* tetragonal SnInMgSb (P4mm, #99), constrained to the MgInSnBi lattice: DFT-HSE06 (remark: doubtful) density of states within about 0.2 eV of the Fermi level 0.391 states/eV per atom
* orthorhombic PdMg2Sr (Cmcm, #63): DFT-HSE06 density of states within about 0.2 eV of the Fermi level 0.484 states/eV per atom
* monoclinic Ta2P3 (C2/m, #12), constrained to the W2P3 lattice: DFT-HSE06 density of states within about 0.2 eV of the Fermi level 0.325 states/eV per atom
* tetragonal PtFe3Mn (I4mm, #107): TASK density of states within about 0.2 eV of the Fermi level 0.446 states/eV per atom, spin polarisation near the Fermi level -46.03 %, largest spin moment on one atom 3.700 μB
* cubic Pt3Ni (Pm-3m, #221), constrained to the NiCd3 lattice: LDA (VWN) density of states within about 0.2 eV of the Fermi level 2.067 states/eV per atom, spin polarisation near the Fermi level -46.40 %, largest spin moment on one atom 0.879 μB
* Co3Pd2Ge3 (P3m1): DFT-r2SCAN density of states within about 0.2 eV of the Fermi level 0.716 states/eV per atom, spin polarisation near the Fermi level -56.74 %, largest spin moment on one atom 1.622 μB
* cubic sulfur (S) (Pm-3m, #221), pressurized to 1.5 GPa: HSE12s density of states within about 0.2 eV of the Fermi level 0.366 states/eV per atom
* orthorhombic Nb5P (Cmmm, #65): DFT-PBEsol density of states within about 0.2 eV of the Fermi level 0.723 states/eV per atom
* tetragonal Al2CuCoAg2Ti2 (P-4m2, #115): DFT (LDA) density of states within about 0.2 eV of the Fermi level 0.588 states/eV per atom, shear modulus (Hill average) 36.30 GPa, Young's modulus (Hill average) 101.3 GPa, elastic constant C11 241.3 GPa, elastic constant C12 91.93 GPa, elastic constant C13 150.3 GPa
* tetragonal ordered GaP0.5As0.5 (P4/mmm, #123), constrained to the In2PAs lattice: rVV10 (remark: doubtful) density of states within about 0.2 eV of the Fermi level 0.644 states/eV per atom
* tetragonal Cu4Ni5Ru (P4/mmm, #123): SOGGA density of states within about 0.2 eV of the Fermi level 1.363 states/eV per atom
* B2 AlIr, (111)-plane biaxial strain: +1.5%: DFT (LDA) (remark: doubtful) density of states within about 0.2 eV of the Fermi level 0.322 states/eV per atom, mean Fermi velocity 4.066 10⁵ m/s
* trigonal Ge3Si2C (P3m1, #156): DFT-r2SCAN density of states within about 0.2 eV of the Fermi level 0.090 states/eV per atom
* 1T-TiSe2 (P-3m1), -0.75% uniaxial strain along [11-20]: rev-vdW-DF2 density of states within about 0.2 eV of the Fermi level 0.335 states/eV per atom, mean Fermi velocity 3.821 10⁵ m/s, energy relative to the unstrained cell 0.453 meV/atom, uniaxial stress, positive in tension -0.753 GPa
* β1-Cu3Al (Fm-3m), +0.5% uniaxial strain along [111]: DFT-r2SCAN density of states within about 0.2 eV of the Fermi level 0.255 states/eV per atom, mean Fermi velocity 12.29 10⁵ m/s, energy relative to the unstrained cell 0.216 meV/atom, uniaxial stress, positive in tension 1.371 GPa
* orthorhombic Ag2U (Cmcm, #63): DFT-r2SCAN density of states within about 0.2 eV of the Fermi level 0.936 states/eV per atom, spin polarisation near the Fermi level 43.42 %, largest spin moment on one atom 2.914 μB
* AgInAl5 (P4/mmm): DFT-HSE06 density of states within about 0.2 eV of the Fermi level 0.290 states/eV per atom
* rhombohedral Sn4AuCo2 (R-3m, #166), pressurized to 2.5 GPa: DFT-r2SCAN density of states within about 0.2 eV of the Fermi level 0.465 states/eV per atom
* Ni6Ga2Al (C2/m): DFT-PBEsol density of states within about 0.2 eV of the Fermi level 0.798 states/eV per atom
* tetragonal Tl4Fe5Mn (P4/mmm, #123), constrained to the MnFe5Al4 lattice: DFT-PBEsol density of states within about 0.2 eV of the Fermi level 1.151 states/eV per atom, spin polarisation near the Fermi level -48.07 %, largest spin moment on one atom 1.526 μB
* orthorhombic BiTiTa2 (Cmcm, #63), constrained to the Hf2TiBi lattice: SOGGA11 density of states within about 0.2 eV of the Fermi level 1.037 states/eV per atom
* tetragonal BiZnNaSb (I4/mmm, #139): DFT (LDA) (remark: doubtful: it relaxed to a cell whose proportions differ from the given one's by over 8%) density of states within about 0.2 eV of the Fermi level 0.475 states/eV per atom
* tetragonal ZnMnSrAs (P4/nmm, #129): DFT-r2SCAN density of states within about 0.2 eV of the Fermi level 0.493 states/eV per atom, spin polarisation near the Fermi level -20.25 %, largest spin moment on one atom 2.340 μB
* hexagonal HfCsCl3 (P6_3/mmc, #194): TASK (remark: doubtful) density of states within about 0.2 eV of the Fermi level 0.374 states/eV per atom